Task: estimate the r2SCAN+rVV10 result for the reaction Zr* + 4 F* + 4 SiBr4(g) → Zr vacancy + ZrBr4(g) + 4 SiFBr3(g) at a top Zr atom (originally bonded to 6 F) on β-ZrF4(100) (1.54 nm² cell) (remark: this method missed its lab check on which materials etch).
Answer: energy of the overall reaction per atom removed 1.95 eV

Q: What does r2SCAN+rVV10 give for the reaction Al* + 3 F* + Zn(C2H5)2(g) → Al vacancy + AlF2(C2H5)(g) + ZnF(C2H5)(g) at a top Al atom (originally bonded to 5 F) on 5-coordinate surface site on α-AlF3(01-12) (1.92 nm² supercell) (remark: this method missed its lab check on which materials etch)?
A: The energy of the overall reaction per atom removed is 6.24 eV.

Task: estimate the RPBE//r2SCAN+rVV10 result for the etch reaction ZnO(s) + 2 HCl(g) + PMe3(g) → ZnCl2(PMe3)(g) + H2O(g) of periodic bulk crystal of ZnO [P63mc] (remark: only r2SCAN+rVV10 has a lab check's verdict).
Answer: energy of the overall reaction per atom removed -1.58 eV

Task: estimate the HSE06-D3(BJ)//r2SCAN+rVV10 result for the reaction Sn* + 4 F* + 3 HCl(g) → Sn vacancy + SnFCl3(g) + 3 HF(g) at a top Sn atom (originally bonded to 5 O and 1 F) on rutile SnO2(110) fluorinated to a coverage of 9.3 F atoms/nm² (1.29 nm² supercell) (remark: r2SCAN+rVV10 missed its lab check on which materials etch; sensitive to the slab's thickness).
Answer: energy of the overall reaction per atom removed 4.33 eV

Q: What does r2SCAN+rVV10 give for the etch reaction LaCl3(s) + 2 Hacac(g) → LaCl(acac)2(g) + 2 HCl(g) of periodic bulk crystal of LaCl3 [P63/m]?
A: The energy of the overall reaction per atom removed is 2.66 eV.

Q: What does ωB97M-V//r2SCAN+rVV10 give for the etch reaction MgF2(s) + NH3(g) → MgF2(NH3)(g) of bulk MgF2 [P42/mnm] (remark: only r2SCAN+rVV10 has a lab check's verdict)?
A: The energy of the overall reaction per atom removed is 2.95 eV.

Task: estimate the HSE06-D3(BJ)//r2SCAN+rVV10 result for the reaction Zr* + 4 F* + Sn(acac)2(g) → ZrF3(acac)(g) + SnF(acac)(g) at the added Zr atom (originally bonded to 6 F) on β-ZrF4(100) slab with one ZrF4 unit added (1.54 nm² supercell) (remark: r2SCAN+rVV10 missed its lab check on which materials etch).
Answer: energy of the overall reaction per atom removed 1.17 eV

Task: estimate the r2SCAN+rVV10 result for the reaction Hf* + 4 Cl* + 2 pyridine(g) → Hf vacancy + HfCl4(py)2(g) (py = pyridine) at a top Hf atom (originally bonded to 4 O and 3 Cl) on chlorinated (-111) facet of m-HfO2 carrying 9.2 Cl per square nanometre (1.31 nm² supercell) (remark: not checked against measurements; includes the strain of a crowded layer; may include a rearrangement of the surface).
Answer: energy of the overall reaction per atom removed -0.63 eV

Task: estimate the rev-vdW-DF2//r2SCAN+rVV10 result for the etch reaction 1/2 In2O3(s) + 3 HCl(g) + CH3CN(g) → InCl3(CH3CN)(g) + 1.5 H2O(g) of periodic bulk crystal of In2O3 [Ia-3] (remark: only r2SCAN+rVV10 has a lab check's verdict; the last uptake includes an O atom's return to its site).
Answer: energy of the overall reaction per atom removed -1.17 eV

Q: What does HSE06-D3(BJ)//r2SCAN+rVV10 give for the reaction Ga* + 3 F* + 3 CH3COOH(g) → Ga vacancy + Ga(CH3COO)3(g) + 3 HF(g) at a top Ga atom (originally bonded to 3 F and 2 O) on β-Ga2O3(010) slab with a fluorinated surface holding 11.6 F per nm² (1.37 nm² supercell) (remark: r2SCAN+rVV10 missed its lab check on which materials etch; the surface is metastable, as it has a lower form)?
A: The energy of the overall reaction per atom removed is 3.59 eV.

Q: What does rev-vdW-DF2//r2SCAN+rVV10 give for the reaction Hf* + 4 F* + 4 SiI4(g) → Hf vacancy + HfI4(g) + 4 SiFI3(g) at a top Hf atom (originally bonded to 6 F) on amorphous HfF4 (1.39 nm² supercell) (remark: r2SCAN+rVV10 missed its lab check on which materials etch; one site of one small amorphous model)?
A: The energy of the overall reaction per atom removed is 1.65 eV.

Q: What does HSE06-D3(BJ)//r2SCAN+rVV10 give for the reaction Al* + 3 F* + 2 HNMe2(g) → Al vacancy + AlF(NMe2)2(g) + 2 HF(g) at a top Al atom (originally bonded to 3 F and 3 O) on fluorinated α-Al2O3(0001) with 10.2 F/nm² (after surface restructuring, in a cell of 1.37 nm²) (remark: r2SCAN+rVV10 missed its lab check on which materials etch; the starting site has a lower form; the surface has many rebuilt forms, and lower ones may exist)?
A: The energy of the overall reaction per atom removed is 6.42 eV.

Q: What does r2SCAN+rVV10 give for the reaction Al* + 3 F* + 2 HCl(g) → Al vacancy + AlFCl2(g) + 2 HF(g) at a top Al atom (originally bonded to 4 F and 2 O) on amorphous AlOF (in a rebuilt form of the surface, 1.39 nm² cell) (remark: this method missed its lab check on which materials etch; one site of one small amorphous model)?
A: The energy of the overall reaction per atom removed is 6.02 eV.

Q: What does rev-vdW-DF2//r2SCAN+rVV10 give for the reaction Sc* + 3 F* + HBr(g) → Sc vacancy + ScF2Br(g) + HF(g) at a top Sc atom (originally bonded to 5 F) on ScF3(100) at its fivefold site (1.62 nm² supercell) (remark: r2SCAN+rVV10 missed its lab check on which materials etch; the vacancy's form may be peculiar to r2SCAN+rVV10)?
A: The energy of the overall reaction per atom removed is 5.18 eV.

Task: estimate the rev-vdW-DF2//r2SCAN+rVV10 result for the etch reaction HfO2(s) + 4 Htfac(g) → Hf(tfac)4(g) + 2 H2O(g) (tfac = trifluoroacetylacetonate) of periodic bulk crystal of HfO2 [P21/c] (remark: only r2SCAN+rVV10 has a lab check's verdict).
Answer: energy of the overall reaction per atom removed -0.19 eV

Task: estimate the r2SCAN+rVV10 result for the reaction Ti* + 4 F* + 4 Al(CH3)3(g) → Ti vacancy + Ti(CH3)4(g) + 4 AlF(CH3)2(g) at a top Ti atom (originally bonded to 4 O and 2 F) on fluorinated anatase TiO2(101) surface bearing 10.3 F per nm² (1.16 nm² supercell) (remark: this method missed its lab check on which materials etch).
Answer: energy of the overall reaction per atom removed 4.33 eV